[WC] Mg₄GaSn₃ [P4/mmm] (remark: doubtful): density of states within about 0.4 eV of the Fermi level = 0.436 states/eV per atom
[HSEsol] Sc2Se, (100) film, about 7 Å thick, with Lu for the outermost Sc (remark: doubtful: this k-mesh is coarse for a metal): work function = 3.37 eV
[HSE06] BaMg2Au, (001) film, about 13 Å thick (on the ordered crystal's own axes), with Li for the outermost Mg: theoretical band gap = 0.00 eV
[TASK] NaAsS2 [C2/c], (100) surface, 13.2 Å film: electron affinity = 2.94 eV
[r2SCAN+D3(BJ)] Po2Bi2Se [R-3m], I substituting for Se, 1 in 7: lattice constant a = 4.412 Å, lattice constant c = 30.90 Å, mean distance from the doped site to its 6 nearest neighbours = 3.343 Å, change in volume per atom = 1.318 %
[r2SCAN] TiSn₃S₄Te₄ [Cm]: lattice constant a = 13.41 Å, lattice constant b = 7.828 Å, lattice constant c = 7.711 Å
[HSE12s] In₃GaNAs₃ [Cm], (010) slab, slab thickness = 10.1 Å: ionization energy = 5.37 eV
[r2SCAN] In₄P₂AsSb [Pm]: theoretical gap between filled and empty levels = 0.018 eV
[r2SCAN] In₄Ga₃P₆As [Imm2], Sn replacing P (site 6 of 6), substitution level 1/12: lattice constant a = 4.109 Å, lattice constant b = 4.037 Å, lattice constant c = 40.98 Å, mean distance from the doped site to its 4 nearest neighbours = 2.664 Å, change in volume per atom = 2.491 %
[LDA] TiMo₂Si₂C₅ [P3m1], In replacing Si (site 1 of 2), substitution level 1/8: density of states within about 0.4 eV of the Fermi level = 0.482 states/eV per atom
[r2SCAN] Ag₃In₅ [Pmm2], neutral missing In atom (site 3 of 5), simulation box of 32 atoms: density of states within about 0.4 eV of the Fermi level = 0.365 states/eV per atom
[HSE06] Sc₅SiSe₄, thin film exposing the (100) face, roughly 9 Å in thickness, corresponding to a {310} face of the cubic parent: density of states within about 0.2 eV of the Fermi level = 0.369 states/eV per atom
[r2SCAN+rVV10] Ba₄Nb₂O₉ [P6₃/m], Cs replacing Ba (site 3 of 3), substitution level 1/8: substitution energy = 4.38 eV
[r2SCAN] CaFeCoC₂ [I4̄m2], (100) slab, slab thickness = 10.2 Å: work function = 4.21 eV
[PET-OMat-S (machine-learned potential)] SrTaIr₂Al [I4̄m2]: shear modulus (Hill average) = 42.89 GPa, Young's modulus (Hill average) = 115.7 GPa, elastic constant C11 = 169.1 GPa, elastic constant C12 = 98.87 GPa, elastic constant C13 = 106.8 GPa, elastic constant C33 = 185.3 GPa
[r2SCAN] Lu₂ZnO₄ [C2/m], neutral Lu self-interstitial, 28-atom supercell, referenced to the pure elements: defect formation energy = -1.04 eV